| Compound | Symmetry | Case | Method | Remark | Result |
|---|---|---|---|---|---|
| monoclinic HfO2 | P21/c | S on O's site next to Ti on Hf's site, charge -1, spin 1/2, on the O site with 3 Hf at a mean 2.08 Å, about C1 symmetry, nucleus: O with 1 Ti at 2.12 Å and 3 Hf at 2.14 to 2.25 Å, 2.12 Å from the atom with the most spin | r2SCAN on HSE06 geometries | in a test radical the isotropic part was over 25% off the all-electron value | isotropic ¹⁷O hyperfine coupling a -0.63 MHz; axial ¹⁷O hyperfine coupling b (A∥ = a + 2b) -2.02 MHz |
| θ-alumina | C2/m, monoclinic | N_O-F_O complex, charge -1, spin 1/2, on the O site with 3 Al at a mean 1.83 Å and the O site with 4 Al at a mean 1.93 Å, about C1 symmetry, nucleus: O with 3 Al at 1.78 to 1.88 Å, 3.4 Å from the atom with the most spin | PBEsol on HSE06 geometries | this charge is never the stable one | isotropic ¹⁷O hyperfine coupling a -90.9 MHz; axial ¹⁷O hyperfine coupling b (A∥ = a + 2b) -4.61 MHz; quadrupole coupling eQVzz/h of ¹⁷O 3.07 MHz; net spin on the atom (in its Voronoi cell) 0.053 electrons |
| m-zirconia | - | Pt_Zr, charge +1, spin 1/2, about C1 symmetry, nucleus: O with 3 Zr at 2.03 to 2.18 Å, 3.01 Å from the atom with the most spin | r2SCAN on HSE06 geometries | in a test radical the isotropic part was over 25% off the all-electron value | isotropic ¹⁷O hyperfine coupling a -3.10 MHz; axial ¹⁷O hyperfine coupling b (A∥ = a + 2b) -3.17 MHz |